cubic Sc2O3, substitutional Al on the Sc site | DFT-HSE06 | trap level Et − Ev (0/+) 0.49 eV | trap depth Ec − Et (0/+) 5.21 eV | trap level Et − Ev (-/0) 5.58 eV | trap depth Ec − Et (-/0) 0.12 eV
Sr-hardystonite (Sr2ZnSi2O7) | r2SCAN with HSE06 band edges (remark: only lower bounds) | n-type pinning energy below the conduction band minimum 0.73 eV
MgCdTe2 (I-42d), Li on Cd's site | r2SCAN+rVV10 with HSE06 band edges (remark: further charges may be stable) | ZPL (e⁻ capture at q = 0) 2.08 eV | relaxation energy for electron capture in charge state 0 0.52 eV | ⟨ħω⟩ (e⁻ capture, initial q = 0) 21 meV | lower-bound estimate of the Huang–Rhys parameter S for electron trapping in charge state 0 24.4 | classical CC-diagram barrier to nonradiative electron trapping by a defect of charge 0 1.18 eV | emission maximum assuming radiative electron capture by a center of charge 0 1.56 eV
ZrGe0.75Si0.25O4 (I41/a), random alloy | DFT-HSE06 | calculated Eg 5.8 eV
HfCrC (No. 189), (10-10) facet, outermost layer Hf, subsurface C | DFT-r2SCAN | μ_loc (topmost Cr atoms) 2.71 μB
ScWN3 (No. 11), substitutional O on the N site, Wyckoff position 2e at (0.21, 0.25, 0.61) | r2SCAN with HSE06 band edges | trap level Et − Ev (0/+) 2.17 eV | trap depth Ec − Et (0/+) 0.41 eV
Y2Si2O7 (P21/m), neutral Si vacancy, site 2e at 0.71 0.25 0.13, Si-rich | DFT-r2SCAN | ΔM_tot 0.0 μB
4H-SiC, substitutional Ge on the Si site, 2b site at fractional coordinates 1/3, 2/3, 0.25, optimal growth conditions for forming this defect | r2SCAN with HSE06 band edges | formation energy (charge 0, Fermi level at VBM) 0.84 eV